First-principles data

Zn-doped m-Hf0.5Zr0.5O2 (P21/c), 9.38 cat% Zn, with 4.69% compensating O vacancies, stress-free, Zr15Hf14Zn3O61 SQS supercell, one configuration by DFT (LDA) => average clamped static dielectric constant 18.2, smallest principal value of εr^S (static) 15.8, ε2^S (static, ε1^S ≤ ε2^S ≤ ε3^S, principal values) 19.1, largest principal static dielectric constant at fixed strain 19.7
Al3Sc (Pm-3m), free-standing 0.43 nm thick (110) film, 3 atomic layers, both faces Al-terminated, 300 K, current along [1-10] by RPBE on rescaled r2SCAN geometries (remark: not checked against measurements; functionals differ widely on its moments) => Sharvin conductance per unit width with EF shifted by -0.2 eV 3.84 G₀/nm, Sharvin conductance per unit width with EF shifted by -0.1 eV 3.62 G₀/nm, Sharvin conductance per unit width with EF shifted by +0.1 eV 2.85 G₀/nm, Sharvin conductance per unit width with EF shifted by +0.2 eV 2.94 G₀/nm
isolated ZnO(10-10) slab of 6 cation planes built from the P6_3mc wurtzite phase, 2×1 supercell, 2 HCl adsorbed on each surface per 34 Å² cell by r2SCAN+rVV10 (remark: not checked against measurements) => film-center polar displacement along the bulk polar direction divided by the bulk polar displacement 100 %, magnitude of the in-plane cation off-centering relative to the anions at the slab center 0.622 angstrom, absolute value of the out-of-plane polar displacement u_OOP (cations relative to anions, slab centre) 0.000 angstrom
polar o-ZrO2 with 12.5% of the cations replaced by Ce, ε_biax = +2%, (001) film, one Zr28Ce4O64 SQS, monodomain, axes: 1 long, 3 along P (P = 0 in fluorite) by DFT-r2SCAN (remark: not checked against measurements) => clamped-film piezoelectric coefficient d33,f along the film normal -7.16 pm/V
the gas-phase protolysis SiF4 + HCOOH → SiF3OCHO + HF by CCSD(T)//ωB97X-D3(BJ) (remark: the same calculation in ωB97M-V missed its lab check on activation energies) => activation enthalpy ΔH‡ at 298 K for the singlet pathway from isolated reactants 56.6 kJ mol⁻¹
SiBr3I(a) → SiBr2I(a) + Br(a) on the Si-terminated (112) face of the tetragonal polymorph of WSi2 by r2SCAN+rVV10//rev-vdW-DF2 (remark: the same calculation in rev-vdW-DF2 missed its lab check; an adsorbate has partly split; the barrier may be far too high, as the path may not begin at the reactant's lowest pose; the saddle is mainly another motion than the bond's breaking) => activation barrier relative to the adsorbed reactant 0.72 eV
gas-phase VO2F fragmenting into VO2 and atomic fluorine by PBE0-D3(BJ)//ωB97X-D3(BJ) (remark: not checked against measurements) => D_0 5.49 eV
InGaZnO4 (amorphous), O atom (neighbours Ga at 1.88 Å (which has 5 O), Zn at 2.10 Å (5 O), In at 2.14 Å (5 O), In at 2.35 Å (5 O); 2.62 Å from the defect) at an O vacancy (charge 0; the missing O was bonded to 3 In and 1 Zn; nearest metals Zn at 1.6 Å, In at 2.0 Å, In at 2.3 Å, In at 2.5 Å and Zn at 3.0 Å) by HSE06 on r2SCAN geometries (remark: such values missed their lab check; a learned potential made the glass) => electric quadrupole coupling constant C_Q of the O-17 nucleus 4.15 MHz, asymmetry parameter of the nuclear quadrupole interaction 0.47
the reaction CH2NC(CH3)NC* + O* → CHNC(CH3)NC* + OH* on Ru(0001) by r2SCAN+rVV10//rev-vdW-DF2 (remark: the same calculation in rev-vdW-DF2 missed its lab check) => transition-state energy relative to the separately adsorbed reactants 1.45 eV
W-doped Σ3 (112)[1-10] symmetric tilt grain boundary in bcc Mo, areal solute density 1/0.73 nm⁻² by DFT-r2SCAN (remark: only its sign was checked against measurements) => Rice-Wang strengthening energy per solute atom (positive = strengthening, negative = embrittling), solute left at its as-cleaved site 0.34 eV, change in work of separation per area, solute retained at the site exposed by cleavage 0.07 J/m^2
W_In point defect close to the interface of amorphous HfO2 on amorphous In3GaZn2O8, 6.6 Å deep in a-In3GaZn2O8, measured from interface 1 by HISS (remark: one site in one model; the glass itself may hold the carrier; the same calculation in HSE06 missed its lab check) => E(+3/+2) − EV, with EV of amorphous In3GaZn2O8 2.84 eV
Si(100)-(2×1):H, one H per surface dimer atom, reaction Si-H* + SiH2I2 → Si-SiH2I* + HI (ligand exchange on a hydrogen-ended surface), surface supercell of 1.18 nm² by transition-state theory on ωB97M-V//r2SCAN+rVV10 (remark: not checked against measurements) => log10 of the reaction rate per free site in s⁻¹ from the gas at 1 Torr and 100 °C -15.5, log10 of the reaction rate per free site in s⁻¹ from the gas at 1 Torr and 200 °C -12.0, log10 of the reaction rate per free site in s⁻¹ from the gas at 1 Torr and 300 °C -9.7, log10 of the reaction rate per free site in s⁻¹ from the gas at 1 Torr and 400 °C -8.1, base-10 logarithm of the rate constant (s⁻¹) at 100 °C, with the adsorbed state as the initial state -9.2, base-10 logarithm of the rate constant (s⁻¹) at 200 °C, with the adsorbed state as the initial state -4.5
gaseous [GaI3]2, name: gallium triiodide dimer by ωB97M-V//ωB97X-D3(BJ) => I 5p contribution to the orbital occupied by the extra electron in the rearranged anion 61 %, Ga 4p contribution to the orbital occupied by the extra electron in the rearranged anion 21 %, Ga 4s contribution to the orbital occupied by the extra electron in the rearranged anion 10 %, excess-electron MO character beyond the occupied free-atom AO shells in the rearranged anion 8 %, ⟨r²⟩^(1/2) of the extra electron's orbital in the rearranged anion 2.8 angstrom
clean TiN(100), ordered monolayer of the phosphonic acid C6H7O3P (R-PO(OH)2 → RPO3H* + ½ H2, R = phenyl), molecular coverage 4.48 nm⁻², 2 per periodic cell by optB88-vdW on rev-vdW-DF2 geometries (remark: this kind of calculation missed its lab check; such changes were mostly too negative; noisy by about 0.05 eV) => coating-induced work function change 0.12 eV
AlMe3 adsorbed on β-Si3N4(0001) with 6.0 OH and 6.0 NH per nm², coverage 0.67 per nm², intact by r2SCAN+rVV10 (remark: not checked against measurements; the surface is metastable, as it has a lower form) => energy of adsorption from one-half of an isolated hexamethyldialuminum molecule -0.62 eV
gaseous WSCl4, name: tetrachlorosulfidotungsten by B2GP-PLYP-D3(BJ)//ωB97X-D3(BJ) (remark: not checked against measurements) => vertical IP 10.87 eV, adiabatic IE 10.06 eV, EA (vertical) 3.02 eV, adiabatic electron affinity (AEA) 3.24 eV, anion vertical detachment energy 3.36 eV